Simulation summary

When GaBiO3 in #8 is calculated with r2SCAN+D4, the mean electron mass is 0.38 electron masses. When In2SeBrCl3 in #42 is calculated with SCAN+rVV10, the mean electron mass is 0.73 electron masses. When CaBaS4 in #13 is calculated with r2SCAN+rVV10, the mean electron mass is 0.70 electron masses. We ran r²SCAN on Cu2LiCsBr4 in #23 and found that its mean electron mass is 0.56 electron masses. When K2N3Br in #127 is calculated with mBEEF, the mean electron mass is 0.80 electron masses. We ran LDA on Cd2Mg4Te3S3 in #1 and found that its mean electron mass is 0.17 electron masses. When MgCd2ZnO4 in Pmm2 is calculated with r²SCAN, the mean electron mass is 0.18 electron masses. We ran HSE06 on CaGeTe2 in #166 and found that its mean electron mass is 0.21 electron masses.